amorphous In-Zn oxide (In:Zn = 1:2), Zn atom (bonded to 4 O; 3.91 Å from the defect) at an O vacancy holding two H (charge 0; as two H on metals; the missing O was bonded to 1 In and 3 Zn; nearest metals Zn at 1.9 Å, Zn at 2.0 Å, In at 2.1 Å, Zn at 2.7 Å and Zn at 2.9 Å)
functional: LAK on r2SCAN geometries
remark: such values missed their lab check; a learned potential made the glass
quadrupole coupling C_Q of ⁶⁷Zn: 27.2 MHz

amorphous Ga-Zn oxide (Ga:Zn = 1:5), Zn atom (bonded to 4 O; 3.66 Å from the defect) at an O vacancy holding two H (charge +2; as one H on metal and a hydroxyl; the missing O was bonded to 4 Zn; nearest metals Zn at 1.9 Å, Zn at 2.0 Å, Zn at 2.4 Å, Zn at 2.7 Å and Zn at 3.5 Å)
functional: LAK on r2SCAN geometries
remark: such values missed their lab check; a learned potential made the glass; the sign means little, as η is near 1
quadrupole coupling C_Q of ⁶⁷Zn: 26.5 MHz

amorphous In-Ga-Zn oxide (In:Ga:Zn = 2:1:2), Zn atom (bonded to 5 O; 3.09 Å from the defect) at an O vacancy with one H 2.1 Å away (charge -1; as H on metal; the missing O was bonded to 3 In and 1 Zn; the metals nearest to the vacant site are Zn at 1.7 Å, In at 1.7 Å, In at 2.1 Å, In at 2.6 Å and Zn at 3.6 Å)
functional: r²SCAN
remark: such values missed their lab check; a learned potential made the glass; it may ionize in a larger cell; metals trap two of the electrons, and in HSE06 such forms are almost never as stable as charge +1; the sign means little, as η is near 1
quadrupole coupling C_Q of ⁶⁷Zn: 19.1 MHz
field-gradient asymmetry η: 0.96

amorphous phase of In-Ga-Zn-O with 1:3:6 cation stoichiometry, Zn atom (bonded to 4 O; 3.47 Å from the defect) at an O vacancy holding one H (charge -1; as H on metal; the missing O was bonded to 2 Ga and 2 Zn; nearest metals Zn at 1.8 Å, Zn at 2.2 Å, Ga at 2.7 Å, Ga at 3.1 Å and Ga at 3.4 Å)
functional: HSE06 on r2SCAN geometries
remark: such values missed their lab check; a learned potential made the glass; it may ionize in a larger cell; metals trap two of the electrons, and in HSE06 such forms are almost never as stable as charge +1
quadrupole coupling C_Q of ⁶⁷Zn: -20.0 MHz

a-GaZnO (Ga:Zn = 2:1), Zn atom (bonded to 4 O; 3.72 Å from the defect) at interstitial H (charge +1; as a hydroxyl; nearest metals Ga at 2.3 Å, Ga at 2.4 Å, Ga at 2.6 Å, Zn at 2.6 Å and Zn at 3.0 Å)
functional: r²SCAN
remark: such values missed their lab check; a learned potential made the glass
quadrupole coupling C_Q of ⁶⁷Zn: 24.6 MHz
field-gradient asymmetry η: 0.66

amorphous In-Zn oxide (In:Zn = 1:3), Zn atom (bonded to 4 O; 2.95 Å from the defect) at an O vacancy holding one H (charge +1; as H on metal; the missing O was bonded to 4 Zn; nearest metals Zn at 1.9 Å, Zn at 2.0 Å, Zn at 2.0 Å, Zn at 3.0 Å and Zn at 3.5 Å)
functional: HSE06 on r2SCAN geometries
remark: such values missed their lab check; a learned potential made the glass
quadrupole coupling C_Q of ⁶⁷Zn: 31.2 MHz

amorphous InGaZnO4 of low density (5.24 g/cm³), Zn atom (with a share of the trapped electrons; neighbours O at 1.95, 2.00 and 2.27 Å; nearest metal Ga at 2.35 Å; 2.57 Å from the defect) at interstitial H (charge -1; as a hydroxyl; nearest metals Zn at 2.6 Å, In at 2.7 Å, Ga at 3.4 Å, Ga at 3.5 Å and Zn at 3.6 Å)
functional: LAK on r2SCAN geometries
remark: such values missed their lab check; a learned potential made the glass; metals trap two of the electrons, and in HSE06 such forms are almost never as stable as charge +1; includes a lasting rearrangement of the glass
quadrupole coupling C_Q of ⁶⁷Zn: -30.1 MHz
field-gradient asymmetry η: 0.88

a-GaZnO (Ga:Zn = 1:2), Zn atom (bonded to 4 O; to 5 O without the defect; 3.22 Å from the defect) at an O vacancy (charge 0; the missing O was bonded to 1 Ga and 3 Zn; nearest metals Zn at 1.4 Å, Zn at 1.8 Å, Zn at 1.8 Å, Ga at 3.2 Å and Zn at 3.2 Å)
functional: LAK on r2SCAN geometries
remark: such values missed their lab check; a learned potential made the glass; includes a lasting rearrangement of the glass
quadrupole coupling C_Q of ⁶⁷Zn: 38.0 MHz

amorphous In-Zn oxide (In:Zn = 1:5), Zn atom (bonded to 4 O; 1.85 Å from the defect) at an O vacancy (charge +2; the missing O was bonded to 4 Zn; nearest metals Zn at 1.9 Å, Zn at 1.9 Å, Zn at 2.1 Å, Zn at 2.3 Å and Zn at 3.4 Å)
functional: HSE06 on r2SCAN geometries
remark: such values missed their lab check; a learned potential made the glass; includes a lasting rearrangement of the glass
quadrupole coupling C_Q of ⁶⁷Zn: 16.8 MHz

a-InZnO (In:Zn = 2:1), Zn atom (bonded to 5 O; to 4 O without the defect; 2.66 Å from the defect) at interstitial H (charge -1; as a hydroxyl; nearest metals Zn at 2.5 Å, Zn at 2.7 Å, In at 2.7 Å, In at 3.0 Å and In at 3.0 Å)
functional: LAK on r2SCAN geometries
remark: such values missed their lab check; a learned potential made the glass; the structure isn't a minimum in HSE06; it may ionize in a larger cell; metals trap two of the electrons, and in HSE06 such forms are almost never as stable as charge +1; includes a lasting rearrangement of the glass
quadrupole coupling C_Q of ⁶⁷Zn: -25.0 MHz

amorphous In-Zn oxide (In:Zn = 1:1), Zn atom (bonded to 4 O; 3.87 Å from the defect) at interstitial H (charge -1; as a hydroxyl; nearest metals In at 2.5 Å, In at 2.7 Å, In at 2.8 Å, In at 2.8 Å and In at 3.1 Å)
functional: r²SCAN
remark: such values missed their lab check; a learned potential made the glass; it may ionize in a larger cell; metals trap two of the electrons, and in HSE06 such forms are almost never as stable as charge +1
quadrupole coupling C_Q of ⁶⁷Zn: -14.6 MHz
field-gradient asymmetry η: 0.81

amorphous phase of In-Ga-Zn-O with 1:1:2 cation stoichiometry, Zn atom (bonded to 4 O; 2.95 Å from the defect) at an O vacancy with one H 2.4 Å away (charge -1; as H on metal; the missing O was bonded to 1 In, 1 Ga and 2 Zn; the metals nearest to the vacant site are Zn at 1.5 Å, Zn at 1.6 Å, In at 2.0 Å, Ga at 3.0 Å and Ga at 3.6 Å)
functional: r²SCAN
remark: such values missed their lab check; a learned potential made the glass; it may ionize in a larger cell; metals trap two of the electrons, and in HSE06 such forms are almost never as stable as charge +1; includes a lasting rearrangement of the glass
quadrupole coupling C_Q of ⁶⁷Zn: 22.5 MHz
field-gradient asymmetry η: 0.38

amorphous In-Ga-Zn oxide (In:Ga:Zn = 2:1:3), Zn atom (bonded to 4 O; 3.26 Å from the defect) at an O vacancy (charge 0; the missing O was bonded to 2 In, 1 Ga and 1 Zn; nearest metals In at 2.3 Å, In at 2.4 Å, Zn at 2.5 Å, Ga at 3.0 Å and Zn at 3.2 Å)
functional: r²SCAN
remark: such values missed their lab check; a learned potential made the glass; the sign means little, as η is near 1
quadrupole coupling C_Q of ⁶⁷Zn: -28.0 MHz
field-gradient asymmetry η: 0.92

amorphous In-Ga-Zn oxide (In:Ga:Zn = 1:1:4), Zn atom (bonded to 5 O; to 4 O without the defect; 2.55 Å from the defect) at interstitial H (charge -1; as a hydroxyl; nearest metals Zn at 2.3 Å, Zn at 2.5 Å, Zn at 2.5 Å, Zn at 2.6 Å and Zn at 2.9 Å)
functional: LAK on r2SCAN geometries
remark: such values missed their lab check; a learned potential made the glass; metals trap two of the electrons, and in HSE06 such forms are almost never as stable as charge +1; includes a lasting rearrangement of the glass
quadrupole coupling C_Q of ⁶⁷Zn: 18.8 MHz

amorphous phase of In-Ga-Zn-O with 3:1:1 cation stoichiometry, Zn atom (bonded to 4 O; 2.86 Å from the defect) at interstitial H (charge -1; as H on metal; nearest metals In at 1.9 Å, In at 2.2 Å, Ga at 2.8 Å, Zn at 2.9 Å and In at 2.9 Å)
functional: HSE06 on r2SCAN geometries
remark: such values missed their lab check; a learned potential made the glass; usually not the lowest form at this charge
quadrupole coupling C_Q of ⁶⁷Zn: -16.8 MHz

amorphous phase of In-Ga-Zn-O with 5:1:6 cation stoichiometry, Zn atom (bonded to 4 O; 3.30 Å from the defect) at an O vacancy (charge 0; the missing O was bonded to 2 In and 1 Ga; nearest metals In at 1.6 Å, Ga at 1.7 Å, In at 2.4 Å, Zn at 3.3 Å and In at 3.6 Å)
functional: LAK on r2SCAN geometries
remark: such values missed their lab check; a learned potential made the glass; it may ionize in a larger cell
quadrupole coupling C_Q of ⁶⁷Zn: 31.8 MHz

amorphous phase of In-Ga-Zn-O with 2:3:1 cation stoichiometry, Zn atom (with a share of the trapped electrons; neighbours O at 1.90, 1.96 and 2.08 Å; nearest metal Zn at 2.62 Å; 3.04 Å from the defect) at interstitial H (charge -1; as a hydroxyl; nearest metals Ga at 2.3 Å, In at 2.8 Å, In at 2.8 Å, In at 2.9 Å and Ga at 2.9 Å)
functional: r²SCAN
remark: such values missed their lab check; a learned potential made the glass; metals trap two of the electrons, and in HSE06 such forms are almost never as stable as charge +1; includes a lasting rearrangement of the glass
quadrupole coupling C_Q of ⁶⁷Zn: -16.5 MHz
field-gradient asymmetry η: 0.72

a-GaZnO (Ga:Zn = 1:1), Zn atom (bonded to 3 O; to 4 O without the defect; 3.92 Å from the defect) at an O vacancy (charge +2; the missing O was bonded to 2 Ga and 1 Zn; nearest metals Zn at 2.1 Å, Ga at 2.1 Å, Ga at 2.5 Å, Ga at 3.1 Å and Ga at 3.7 Å)
functional: LAK on r2SCAN geometries
remark: such values missed their lab check; a learned potential made the glass; includes a lasting rearrangement of the glass
quadrupole coupling C_Q of ⁶⁷Zn: 53.2 MHz

amorphous phase of In-Ga-Zn-O with 4:1:1 cation stoichiometry, Zn atom (bonded to 5 O; 3.50 Å from the defect) at an O vacancy holding one H (charge -1; as H on metal; the missing O was bonded to 3 In; nearest metals In at 1.4 Å, In at 2.2 Å, In at 2.6 Å, In at 3.6 Å and Ga at 3.8 Å)
functional: HSE06 on r2SCAN geometries
remark: such values missed their lab check; a learned potential made the glass; metals trap two of the electrons, and in HSE06 such forms are almost never as stable as charge +1; includes a lasting rearrangement of the glass
quadrupole coupling C_Q of ⁶⁷Zn: 14.9 MHz

amorphous In-Ga-Zn oxide (In:Ga:Zn = 1:3:2), Zn atom (bonded to 4 O; 3.33 Å from the defect) at interstitial H (charge +1; as a hydroxyl; nearest metals Ga at 2.4 Å, Zn at 2.6 Å, In at 3.0 Å, Ga at 3.1 Å and Zn at 3.3 Å)
functional: r²SCAN
remark: such values missed their lab check; a learned potential made the glass
quadrupole coupling C_Q of ⁶⁷Zn: 32.2 MHz
field-gradient asymmetry η: 0.46

amorphous In-Ga-Zn oxide (In:Ga:Zn = 1:4:1), Zn atom (bonded to 4 O and 1 H; to 4 O without the defect; 1.78 Å from the defect) at an O vacancy holding one H (charge -1; as H on metal; the missing O was bonded to 3 Ga and 1 Zn; nearest metals Ga at 1.5 Å, Ga at 1.8 Å, Zn at 2.2 Å, Ga at 2.4 Å and Zn at 3.4 Å)
functional: HSE06 on r2SCAN geometries
remark: such values missed their lab check; a learned potential made the glass; it may ionize in a larger cell; metals trap two of the electrons, and in HSE06 such forms are almost never as stable as charge +1
quadrupole coupling C_Q of ⁶⁷Zn: -27.1 MHz

amorphous phase of In-Ga-Zn-O with 3:2:1 cation stoichiometry, Zn atom (bonded to 4 O; 3.59 Å from the defect) at an O vacancy (charge +2; the missing O was bonded to 1 In, 1 Ga and 1 Zn; nearest metals Ga at 2.2 Å, In at 2.5 Å, Zn at 2.6 Å, In at 3.1 Å and Ga at 3.5 Å)
functional: r²SCAN
remark: such values missed their lab check; a learned potential made the glass
quadrupole coupling C_Q of ⁶⁷Zn: 15.9 MHz
field-gradient asymmetry η: 0.25

amorphous phase of In-Ga-Zn-O with 1:2:1 cation stoichiometry, Zn atom (bonded to 4 O; 2.80 Å from the defect) at an O vacancy (charge +2; the missing O was bonded to 1 In and 2 Ga; nearest metals In at 2.4 Å, Ga at 2.4 Å, Zn at 2.7 Å, Zn at 2.8 Å and Zn at 3.0 Å)
functional: r²SCAN
remark: such values missed their lab check; a learned potential made the glass
quadrupole coupling C_Q of ⁶⁷Zn: -15.2 MHz
field-gradient asymmetry η: 0.68

a-GaZnO (Ga:Zn = 5:1), Zn atom (bonded to 4 O; 3.64 Å from the defect) at an O vacancy (charge 0; the missing O was bonded to 2 Ga and 1 Zn; nearest metals Ga at 1.2 Å, Ga at 1.6 Å, Zn at 2.5 Å, Ga at 3.1 Å and Ga at 3.3 Å)
functional: LAK on r2SCAN geometries
remark: such values missed their lab check; a learned potential made the glass
quadrupole coupling C_Q of ⁶⁷Zn: -16.5 MHz